Computed values

Within r²SCAN+U, Zn$_{2}$NiSeO$_{6}$ in C2/c is found to have a hole effective mass along the b axis of 2.0 m_e, a m*$_{h}$ (6° off [10$\bar{1}$]) of 2.3 m_e and a m*$_{h}$ (27° off [101]) of 8.1 m_e.
LiTlSeO$_{4}$ in P6$_{3}$ was studied in r²SCAN, where its hole effective mass in the ab plane equals 4.6 m_e and its c-axis hole mass m$_{h}$,c equals 4.8 m_e.
lutetium carbodiimide in R32 was studied in r²SCAN, where its hole effective mass in the ab plane equals 2.9 m_e and its c-axis hole mass m$_{h}$,c equals 0.51 m_e.
Within r²SCAN, AcZn$_{2}$VN$_{4}$ in I$\bar{4}$2m is found to have a hole effective mass in the ab plane of 0.61 m_e and a c-axis hole mass m$_{h}$,c of 1.4 m_e.
RbK2CdCl5 in Immm was studied in r²SCAN+rVV10, where its hole effective mass along the b axis equals 0.58 m_e.
Within r²SCAN, copper zinc germanium selenide in I$\bar{4}$ is found to have a hole effective mass in the ab plane of 0.66 m_e and a c-axis hole mass m$_{h}$,c of 0.52 m_e.
Within r²SCAN+rVV10, AgSbBr$_{4}$ in C2/c is found to have a hole mass 4° off the ab-plane normal of 0.28 m_e, a hole effective mass along the b axis of 0.85 m_e and a hole band mass in a direction inclined at 4° to [100] of 2.5 m_e.
Within r²SCAN, Ca$_{3}$Sn$_{2}$O$_{7}$ in Cmc2$_{1}$ is found to have a c-axis hole mass m$_{h}$,c of 7.2 m_e, a hole effective mass along the b axis of 9.5 m_e and a m*$_{h}$,a of 16 m_e.
Within r²SCAN, SrAg$_{2}$SnS$_{4}$ in I222 is found to have a hole effective mass along the b axis of 0.34 m_e, a m*$_{h}$,a of 0.37 m_e and a c-axis hole mass m$_{h}$,c of 1.0 m_e.
hexaindium heptasulfide in P2$_{1}$/m was studied in r²SCAN, where its hole mass 20° off the ab-plane normal equals 0.32 m_e, its hole effective mass along the b axis equals 0.55 m_e and its hole band mass in a direction inclined at 20° to [100] equals 0.90 m_e.
Mn$_{2}$Fe$_{3}$Sb(PO$_{4}$)$_{6}$ in R3 was studied in r²SCAN+U, where its hole effective mass in the ab plane equals 8.4 m_e and its c-axis hole mass m$_{h}$,c equals 2.4 m_e.
AgAlSiS$_{4}$ in I$\bar{4}$ was studied in r²SCAN, where its hole effective mass in the ab plane equals 2.0 m_e and its c-axis hole mass m$_{h}$,c equals 3.2 m_e.
Within r²SCAN+U+rVV10, cesium chromium trichloride in C2/c is found to have a hole effective mass along the b axis of 9.0 m_e and a hole band mass in a direction inclined at 4° to [100] of 9.9 m_e.
K$_{5}$NaCl$_{6}$ in C2/m was studied in r²SCAN+rVV10, where its m*$_{h}$ (2° off [101]) equals 3.7 m_e, its hole effective mass along the b axis equals 3.9 m_e and its m*$_{h}$ (2° off [10$\bar{1}$]) equals 4.0 m_e.
Within r²SCAN+U, Ba3VO5 in I4/mcm is found to have a c-axis hole mass m$_{h}$,c of 29 m_e.
Within r²SCAN, Ag$_{2}$CdTiS$_{4}$ in I$\bar{4}$2m is found to have a hole effective mass in the ab plane of 0.98 m_e.
MgMnB$_{2}$O$_{5}$ in P$\bar{1}$ was studied in r²SCAN+U, where its hole band mass in a direction inclined at 3° to [100] equals 2.0 m_e and its valence-band hole effective mass at an angle of 5° to c equals 44 m_e.
Ba$_{2}$SrBi$_{6}$Ta$_{6}$O$_{27}$ in Immm was studied in r²SCAN, where its hole effective mass along the b axis equals 1.8 m_e and its m*$_{h}$,a equals 3.3 m_e.
Na$_{3}$LiTh$_{2}$S$_{6}$ in C2/m was studied in r²SCAN, where its hole band mass in a direction inclined at 6° to [100] equals 2.8 m_e, its hole effective mass along the b axis equals 3.4 m_e and its hole mass 6° off the ab-plane normal equals 5.1 m_e.
Within r²SCAN+U, LaMnGaO5 in Pbam is found to have a hole effective mass along the b axis of 1.7 m_e, a c-axis hole mass m$_{h}$,c of 3.3 m_e and a m*$_{h}$,a of 9.6 m_e.
BaAg$_{2}$Se$_{2}$ in Pnma was studied in r²SCAN+rVV10, where its hole effective mass along the b axis equals 0.24 m_e, its m*$_{h}$,a equals 1.5 m_e and its c-axis hole mass m$_{h}$,c equals 2.1 m_e.
C$_{18}$H$_{12}$Lu$_{2}$O$_{14}$ in P$\bar{1}$ was studied in r²SCAN+rVV10, where its m*$_{h}$ (7° off [11$\bar{1}$]) equals 22 m_e and its m*$_{h}$ (5° off [1$\bar{1}$0]) equals 29 m_e.
KTl2VCl5 in Immm was studied in r²SCAN+U+rVV10, where its hole effective mass along the b axis equals 4.2 m_e.
CaAg2AlF8 in P2/m was studied in r²SCAN, where its m*$_{h}$ (4° off [101]) equals 9.2 m_e and its hole effective mass along the b axis equals 9.6 m_e.